Simulation summary

According to r2SCAN+rVV10, triclinic YP₁₂I₃ (No. 2) has a hole mass in the lightest direction of 0.13 mₑ, a density-of-states mass of the holes of 1.23 mₑ, a holes' distance to the next band at their edge of 0.76 eV, a holes' least distance to the next band, among the states near their edge of 0.64 eV, a distance from the holes' edge to the other spin's of 0.00 eV and a mean mass of the heavier carrier of 0.38 mₑ.
According to a calculation of effective masses (r2SCAN on HSE06's structure, without spin-orbit coupling), In2AsSeBr (Pmn21) has a hole mass in the lightest direction of 0.14 mₑ, a holes' distance to the next band at their edge of 0.42 eV, an electrons' least distance to the next band, among the states near their edge of 1.06 eV, a holes' least distance to the next band, among the states near their edge of 0.22 eV and a mean mass of the heavier carrier in r2SCAN of 0.37 mₑ.
According to a calculation of effective masses (r2SCAN on HSE06's structure, without spin-orbit coupling), rock-salt magnesium selenide has a hole mass in the lightest direction of 0.83 mₑ, a hole mass in the heaviest direction of 0.83 mₑ, a holes' distance to the next band at their edge of 0.00 eV, an electrons' least distance to the next band, among the states near their edge of 2.01 eV and a holes' least distance to the next band, among the states near their edge of 0.00 eV.
According to a calculation of effective masses (r2SCAN on HSE06's structure, without spin-orbit coupling), trigonal Mg₂H₂Te (No. 164) has a hole mass in the lightest direction of 0.50 mₑ, a hole mass in the heaviest direction of 1.01 mₑ, a holes' distance to the next band at their edge of 0.66 eV, an electrons' least distance to the next band, among the states near their edge of 1.53 eV and a holes' least distance to the next band, among the states near their edge of 0.55 eV.
According to a calculation of effective masses (r2SCAN on HSE06's structure, without spin-orbit coupling), tetragonal cadmium orthogermanate (No. 139) has a hole mass in the lightest direction of 2.54 mₑ, a hole mass in the heaviest direction of 3.38 mₑ, a holes' distance to the next band at their edge of 0.24 eV, an electrons' least distance to the next band, among the states near their edge of 2.97 eV and a holes' least distance to the next band, among the states near their edge of 0.00 eV.
According to a calculation of effective masses (r2SCAN on HSE06's structure, without spin-orbit coupling), chalcopyrite silver indium sulfide has a hole mass in the lightest direction of 0.574 mₑ, a hole mass in the heaviest direction of 1.148 mₑ, a holes' distance to the next band at their edge of 0.18 eV and a mean mass of the heavier carrier of 0.86 mₑ.
According to a calculation of effective masses (r2SCAN on HSE06's structure, without spin-orbit coupling), hexagonal potassium yttrium oxide KYO₂ (No. 194) has a hole mass in the lightest direction of 2.44 mₑ, a hole mass in the heaviest direction of 13.56 mₑ, a holes' distance to the next band at their edge of 0.00 eV, an electrons' least distance to the next band, among the states near their edge of 0.47 eV, a holes' least distance to the next band, among the states near their edge of 0.00 eV and a distance from the electrons' edge to the other spin's of 0.00 eV.
At the a calculation of effective masses (r2SCAN on HSE06+D3's structure, without spin-orbit coupling) level, CaHI (P4/nmm) shows a hole mass in the lightest direction of 0.30 mₑ, a hole mass in the heaviest direction of 1.79 mₑ, a holes' distance to the next band at their edge of 0.58 eV, an electrons' least distance to the next band, among the states near their edge of 0.00 eV and a holes' least distance to the next band, among the states near their edge of 0.48 eV.
According to r2SCAN+D4, α-ZrNI (Pmmn) has a hole mass in the lightest direction of 0.19 mₑ, a hole mass in the heaviest direction of 1.75 mₑ, a holes' distance to the next band at their edge of 0.22 eV and a mean hole mass within the layers of 0.35 mₑ.
At the a calculation of effective masses (r2SCAN on HSE06's structure, without spin-orbit coupling) level, rhombohedral CuAlAsI (No. 160) shows a hole mass in the lightest direction of 0.44 mₑ, a hole mass in the heaviest direction of 1.24 mₑ, a holes' distance to the next band at their edge of 0.00 eV, an electrons' least distance to the next band, among the states near their edge of 1.17 eV, a holes' least distance to the next band, among the states near their edge of 0.00 eV and a mean mass of the heavier carrier in r2SCAN of 0.77 mₑ.
According to a calculation of effective masses (r2SCAN on HSE06's structure, without spin-orbit coupling), rhombohedral cesium lead oxide Cs₂Pb₂O₃ (No. 166) has a hole mass in the lightest direction of 0.39 mₑ, a hole mass in the heaviest direction of 0.42 mₑ, a holes' distance to the next band at their edge of 1.30 eV, an electrons' least distance to the next band, among the states near their edge of 0.00 eV and a holes' least distance to the next band, among the states near their edge of 1.20 eV.
According to a calculation of effective masses (r2SCAN on HSE06's structure, without spin-orbit coupling), cubic CsZnBO₃ (No. 198) has a hole mass in the lightest direction of 5.97 mₑ, a hole mass in the heaviest direction of 5.97 mₑ, a holes' distance to the next band at their edge of 0.12 eV, an electrons' least distance to the next band, among the states near their edge of 1.97 eV, a holes' least distance to the next band, among the states near their edge of 0.00 eV and a distance from the electrons' edge to the other spin's of 0.00 eV.
At the a calculation of effective masses (r2SCAN on HSE06's structure, without spin-orbit coupling) level, MgGa4N4 (R3m) shows a hole mass in the lightest direction of 2.44 mₑ, a hole mass in the heaviest direction of 7.12 mₑ, a holes' distance to the next band at their edge of 2.67 eV, an electrons' least distance to the next band, among the states near their edge of 1.43 eV and a holes' least distance to the next band, among the states near their edge of 0.24 eV.
At the a calculation of effective masses (r2SCAN on HSE06's structure, without spin-orbit coupling) level, rhombohedral rubidium indium oxide RbInO₂ (No. 166) shows a hole mass in the lightest direction of 2.18 mₑ, a hole mass in the heaviest direction of 3.28 mₑ, a density-of-states mass of the holes of 11.12 mₑ, a holes' distance to the next band at their edge of 0.06 eV and a holes' least distance to the next band, among the states near their edge of 0.01 eV.
At the a calculation of effective masses (r2SCAN on HSE06's structure, without spin-orbit coupling) level, CaPoO3 (R3c) shows a hole mass in the lightest direction of 0.38 mₑ, a hole mass in the heaviest direction of 0.42 mₑ, a holes' distance to the next band at their edge of 2.28 eV, an electrons' least distance to the next band, among the states near their edge of 0.00 eV and a holes' least distance to the next band, among the states near their edge of 2.11 eV.
According to a calculation of effective masses (r2SCAN on HSE06's structure, without spin-orbit coupling), Ba2CdWO6 (P-3m1) has a hole mass in the lightest direction of 2.93 mₑ, a hole mass in the heaviest direction of 7.23 mₑ, a holes' distance to the next band at their edge of 0.12 eV, an electrons' least distance to the next band, among the states near their edge of 0.59 eV and a holes' least distance to the next band, among the states near their edge of 0.00 eV.
According to a calculation of effective masses (r2SCAN on HSE06's structure, without spin-orbit coupling), double perovskite K₂NaAlH₆ has a hole mass in the lightest direction of 1.08 mₑ, a hole mass in the heaviest direction of 1.08 mₑ, a holes' distance to the next band at their edge of 1.71 eV, an electrons' least distance to the next band, among the states near their edge of 3.01 eV, a holes' least distance to the next band, among the states near their edge of 1.26 eV and a mean mass of the heavier carrier in r2SCAN of 1.08 mₑ.
At the a calculation of effective masses (r2SCAN on HSE06's structure, without spin-orbit coupling) level, tetragonal lithium scandate (No. 141) shows a hole mass in the lightest direction of 1.20 mₑ, a hole mass in the heaviest direction of 3.70 mₑ, a holes' distance to the next band at their edge of 0.00 eV, an electrons' least distance to the next band, among the states near their edge of 0.83 eV, a holes' least distance to the next band, among the states near their edge of 0.00 eV and a distance from the electrons' edge to the other spin's of 0.00 eV.
According to a calculation of effective masses (r2SCAN on HSE06+D3's structure, without spin-orbit coupling), monoclinic RbNbOCl₄ (No. 5) has a hole mass in the lightest direction of 1.81 mₑ, a hole mass in the heaviest direction of 9.54 mₑ, a holes' distance to the next band at their edge of 0.12 eV, an electrons' least distance to the next band, among the states near their edge of 0.71 eV and a holes' least distance to the next band, among the states near their edge of 0.01 eV.
According to a calculation of effective masses (r2SCAN on HSE06's structure, without spin-orbit coupling), tetragonal lithium lutetium oxide LiLuO₂ (No. 141) has a hole mass in the lightest direction of 0.826 mₑ, a hole mass in the heaviest direction of 11.497 mₑ and a holes' distance to the next band at their edge of 0.00 eV.
According to a calculation of effective masses (r2SCAN on HSE06's structure, without spin-orbit coupling), tetragonal radium actinium tin oxide RaAc₂Sn₃O₁₀ (No. 123) has a hole mass in the lightest direction of 3.65 mₑ, a hole mass in the heaviest direction of 13.66 mₑ, a holes' distance to the next band at their edge of 0.23 eV, an electrons' least distance to the next band, among the states near their edge of 1.02 eV and a holes' least distance to the next band, among the states near their edge of 0.00 eV.
According to a calculation of effective masses (r2SCAN on HSE06's structure, without spin-orbit coupling), orthorhombic rubidium lead oxide Rb₂PbO₃ (No. 36) has a hole mass in the lightest direction of 1.85 mₑ, a holes' distance to the next band at their edge of 0.05 eV, an electrons' least distance to the next band, among the states near their edge of 2.03 eV and a holes' least distance to the next band, among the states near their edge of 0.00 eV.
According to a calculation of effective masses (r2SCAN on HSE06's structure, without spin-orbit coupling), cubic potassium thallium fluoride K₃TlF₄ (No. 221) has a hole mass in the lightest direction of 0.63 mₑ, a hole mass in the heaviest direction of 0.63 mₑ, a holes' distance to the next band at their edge of 2.70 eV, an electrons' least distance to the next band, among the states near their edge of 1.08 eV, a holes' least distance to the next band, among the states near their edge of 2.59 eV and a mean mass of the heavier carrier in r2SCAN of 0.75 mₑ.
At the a calculation of effective masses (r2SCAN on HSE06's structure, without spin-orbit coupling) level, orthorhombic sodium cadmium zinc phosphide Na₂CdZnP₂ (No. 59) shows a hole mass in the lightest direction of 0.11 mₑ, a hole mass in the heaviest direction of 4.91 mₑ, a holes' distance to the next band at their edge of 0.20 eV, an electrons' least distance to the next band, among the states near their edge of 0.35 eV, a holes' least distance to the next band, among the states near their edge of 0.01 eV and a mean mass of the heavier carrier in r2SCAN of 0.27 mₑ.